{"formula": "orthorhombic Cd5SSe4", "sg": "Immm, orthorhombic", "case": "(100) facet, film thickness 7.9 Å", "xc": "r²SCAN", "calculated smallest direct gap [eV]": 0.468}
{"formula": "Mn2NiO8", "sg": "P-3", "xc": "rVV10", "magnetic moment per atom [μB/atom]": 0.18}
{"formula": "La3Pt4Ge2", "sg": "C2/m", "case": "(010) surface, 4.3 Å film", "xc": "PBEsol", "average distance from each atom to its closest neighbor [Å]": 2.596, "distance between the top and bottom atomic planes of the slab [Å]": 3.412, "shortest nearest-neighbor distance [Å]": 2.496}
{"formula": "tetragonal Ti4Fe", "sg": "I4/m, tetragonal", "case": "(110) facet, film thickness 15.0 Å", "xc": "HSE06", "work function Φ [eV]": 3.83}
{"formula": "WIr5Al4", "sg": "P4/mmm", "case": "(101) surface, 11.4 Å film", "xc": "r²SCAN", "DOS near EF (about ±0.2 eV) [states/eV per atom]": 0.356}
{"formula": "tetragonal Zr2Nb2CN", "sg": "P4mm, tetragonal", "case": "W_{Nb} (next to 4 C and 1 N), 1 out of 8", "xc": "r²SCAN", "DOS near EF (about ±0.4 eV) [states/eV per atom]": 0.635}
{"formula": "monoclinic Pd7SeTe8", "sg": "C2/m, monoclinic", "case": "middle dopant pair", "xc": "HSE06", "remark": "doubtful: it includes the strain energy of another functional's geometry", "E(pair) − E(isolated defects) [eV]": -0.449}
{"formula": "orthorhombic Mg4LaZn", "sg": "Pmma, orthorhombic", "case": "Mg_{Zn} (q = 0), 24-site supercell", "xc": "PBEsol", "DOS near EF (about ±0.4 eV) [states/eV per atom]": 0.577}
{"formula": "rhombohedral Te2Se", "sg": "R3m, rhombohedral", "case": "Sb_{Se}, 1 out of 16", "xc": "r²SCAN+D3(BJ)", "substitution energy E_sub [eV]": 0.89}
{"formula": "tetragonal Sr2Au4InSn3", "sg": "P-4m2, tetragonal", "case": "Mg_{In}, 1 out of 4", "xc": "r²SCAN", "substitution energy E_sub [eV]": -0.43}
{"formula": "HfZrV2Se8", "sg": "C2/m", "case": "sheet, 1 layer", "xc": "rVV10", "magnetic moment per atom [μB/atom]": 0.19}
{"formula": "tetragonal Tl2VClF5", "sg": "I4mm, tetragonal", "xc": "SCAN+rVV10", "magnetic moment per atom [μB/atom]": 0.11}
{"formula": "tetragonal Sr4Ag", "sg": "I4/m, tetragonal", "case": "(001) facet, film thickness 8.1 Å", "xc": "HSE03", "calculated E_gap [eV]": 0.00}
{"formula": "tetragonal HfZr3NbN5", "sg": "I4mm, tetragonal", "case": "C_{i} (q = 0), 50-site supercell", "xc": "r²SCAN+SOC", "remark": "doubtful: the cells may differ in a second way, such as a distortion that only some of them made, so their differences needn't come from the stated change", "DOS near EF (about ±0.4 eV) [states/eV per atom]": 0.266}
{"formula": "Sc2Cu2Sn", "sg": "Cmmm", "case": "(110) surface, 3.9 Å film", "xc": "r²SCAN", "remark": "doubtful", "DOS near EF (about ±0.2 eV) [states/eV per atom]": 0.985}
{"formula": "Ir4PbGe3", "sg": "Pm", "xc": "LDA", "remark": "doubtful: it includes the strain energy of another functional's geometry", "mixing enthalpy with respect to Pnma IrGe and Pnma IrPb [meV atom⁻¹]": 65.96}